First-principles data

compound  case  method  remark  result
amorphous Si3N4 with 4.3 NH2 and 4.3 NH per nm²  inhibitor layer of benzoic acid (bound by PhCOOH + NH2* → C7H5O2* + NH3), 1.16 nm² cell  rev-vdW-DF2//r²SCAN+rVV10  r2SCAN+rVV10 missed its lab check on layers' densities and losses; one patch of a glass that a learned potential made; the slab has a lower form  saturation coverage θ_sat (filled until no sites remain or further molecules gain over 0.6 eV less than the first) 4.3 molecules per nm²
clean (110) facet of Mo  inhibitor layer of benzotriazole (bound by benzotriazole → C6H5N3*), surface cell area 1.54 nm²  rev-vdW-DF2//r²SCAN+rVV10  r2SCAN+rVV10 missed its lab check on layers' densities and losses; sensitive to the site  saturation coverage θ_sat (filled until no sites remain or further molecules gain over 2.2 eV less than the first) 2.0 molecules per nm²
m-ZrO₂(-111) hydroxylated with 4.5 bridging OH nm⁻²  inhibitor layer of butanethiol (bound by BuSH + OH* → C4H9S* + H2O), surface cell area 1.33 nm²  optB88-vdW//r²SCAN+rVV10  r2SCAN+rVV10 missed its lab check on layers' densities and losses  saturation coverage θ_sat (filled until no sites remain or further molecules gain over 0.6 eV less than the first) 3.8 molecules per nm²
amorphous Al2O3 with 7.2 OH per nm²  inhibitor layer of pentanenitrile (bound by BuCN + H* → C5H10N*), 1.11 nm² cell  rev-vdW-DF2//r²SCAN+rVV10  r2SCAN+rVV10 missed its lab check on layers' densities and losses; one patch of a glass that a learned potential made; sensitive to the site; the slab has a lower form; this layer may not form  saturation coverage θ_sat (filled until no sites remain or further molecules gain over 0.5 eV less than the first) 4.5 molecules per nm²
bare C54-phase TiSi₂(001)  inhibitor layer of butanethiol (bound by BuSH → C4H9S* + H*), surface cell area 1.57 nm²  optB88-vdW//r²SCAN+rVV10  r2SCAN+rVV10 missed its lab check on layers' densities and losses; the slab has a lower form  saturation coverage θ_sat (filled until no sites remain or further molecules gain over 1.4 eV less than the first) 5.1 molecules per nm²
a-SiO₂ slab with 4.1 surface OH per nm²  inhibitor layer of hexafluoroacetylacetone (enol) (bound by Hhfac + OH* → C5HO2F6* + H2O), surface cell area 1.45 nm²  optB88-vdW//r²SCAN+rVV10  r2SCAN+rVV10 missed its lab check on layers' densities and losses; one patch of a glass that a learned potential made; the full layer is unfavourable at 200 °C and 100 Pa; the slab has a lower form; this layer may not form  saturation coverage θ_sat (filled until no sites remain or further molecules gain over 0.5 eV less than the first) 2.8 molecules per nm²
a-HfO₂ slab with 6.7 surface OH per nm²  inhibitor layer of methanethiol (bound by MeSH + OH* → CH3S* + H2O), surface cell area 1.19 nm²  rev-vdW-DF2//r²SCAN+rVV10  r2SCAN+rVV10 missed its lab check on layers' densities and losses; one patch of a glass that a learned potential made  saturation coverage θ_sat (filled until no sites remain or further molecules gain over 0.5 eV less than the first) 3.3 molecules per nm²
amorphous InGaZnO4 with 6.9 OH per nm²  inhibitor layer of (dimethylamino)trimethylsilane (bound by SiMe3(NMe2) + H* → SiC3H9* + C2H7N), 1.16 nm² cell  HSE06-D3(BJ)//r²SCAN+rVV10  r2SCAN+rVV10 missed its lab check on layers' densities and losses; one patch of a glass that a learned potential made; the slab has a lower form  saturation coverage θ_sat (filled until no sites remain or further molecules gain over 0.5 eV less than the first) 2.6 molecules per nm²
a-Ta₂O₅ slab with 4.7 surface OH per nm²  inhibitor layer of acetic acid (bound by AcOH + OH* → C2H3O2* + H2O), surface cell area 1.27 nm²  HSE06-D3(BJ)//r²SCAN+rVV10  r2SCAN+rVV10 missed its lab check on layers' densities and losses; one patch of a glass that a learned potential made; the slab has a lower form  saturation coverage θ_sat (filled until no sites remain or further molecules gain over 0.9 eV less than the first) 3.9 molecules per nm²
clean (111) facet of Pt  inhibitor layer of trimethoxy(propyl)silane (bound by Si(nPr)(OMe)3 → SiC6H15O3* + ½ H2), surface cell area 1.67 nm²  r²SCAN+rVV10  this method missed its lab check on layers' densities and losses  saturation coverage θ_sat (filled until no sites remain or further molecules gain over 0.5 eV less than the first) 1.8 molecules per nm²
bare W(110)  inhibitor layer of chlorotrimethylsilane (bound by SiMe3Cl → SiC3H9* + Cl*), 1.48 nm² cell  RPBE//r²SCAN+rVV10  r2SCAN+rVV10 missed its lab check on layers' densities and losses; its electronic state is in doubt  saturation coverage θ_sat (filled until no sites remain or further molecules gain over 0.6 eV less than the first) 2.0 molecules per nm²
native oxide of tungsten, modeled as amorphous WO₃ with 4.1 OH per nm²  inhibitor layer of trimethoxy(propyl)silane (bound by Si(nPr)(OMe)3 + H* → SiC5H13O2* + CH4O), surface cell area 1.46 nm²  HSE06-D3(BJ)//r²SCAN+rVV10  r2SCAN+rVV10 missed its lab check on layers' densities and losses; one patch of a glass that a learned potential made  saturation coverage θ_sat (filled until no sites remain or further molecules gain over 1.0 eV less than the first) 2.0 molecules per nm²
clean (0001) facet of Ru  inhibitor layer of HCOOH (bound by HCOOH → CHO2* + ½ H2), surface cell area 1.57 nm²  r²SCAN+rVV10  this method missed its lab check on layers' densities and losses  saturation coverage θ_sat (filled until no sites remain or further molecules gain over 1.2 eV less than the first) 7.6 molecules per nm²
Cu₂O(100) slab with 5.6 bridge-bonded OH per nm² (native Cu oxide model)  inhibitor layer of trimethoxy(propyl)silane (bound by Si(nPr)(OMe)3 + H* → SiC5H13O2* + CH4O), surface cell area 1.43 nm²  r²SCAN+rVV10  this method missed its lab check on layers' densities and losses; this layer may not form  saturation coverage θ_sat (filled until no sites remain or further molecules gain over 0.5 eV less than the first) 2.1 molecules per nm²
clean (111) facet of Cu  inhibitor layer of 2,2,6,6-tetramethyl-3,5-heptanedione (enol) (bound by Hthd → C11H19O2* + ½ H2), surface cell area 1.48 nm²  optB88-vdW//r²SCAN+rVV10  r2SCAN+rVV10 missed its lab check on layers' densities and losses  saturation coverage θ_sat (filled until no sites remain or further molecules gain over 0.5 eV less than the first) 1.3 molecules per nm²
bare TiN(100)  inhibitor layer of (diethylamino)trimethylsilane (bound by SiMe3(NEt2) → SiC7H18N* + ½ H2), 1.78 nm² cell  RPBE//r²SCAN+rVV10  r2SCAN+rVV10 missed its lab check on layers' densities and losses; this layer may not form  saturation coverage θ_sat (filled until no sites remain or further molecules gain over 0.5 eV less than the first) 1.7 molecules per nm²